Q: What does Boltzmann equation in r2SCAN+U give for MgVO3 (Cmcm)?
A: The proportion of κ_lat due to intermode phonon tunnelling at 600 K (Boltzmann transport, r²SCAN+U) is 9.48 % and the mean phonon Γ/ω at 600 K (r2SCAN+U BTE) is 3.98 %.